First-principles data

Compound	Symmetry	Case	Theory	Mean E_surf [J/m²]	Isotropic part of the mean tensile surface stress [N/m]	lab value
titanium nitride Ti₃N	R-3c	(0001) surface, N termination above 3 Ti and, on the other side, 3 Ti termination above N	DFT (r2SCAN)	2.70	1.0	-
hexagonal WC	P-6m2	(10-11) surface, ending in C over W and, on the other side, ending in W over C	DFT (r2SCAN)	4.05	5.0	WC (P-6m2): mean surface energy 2.8 J/m²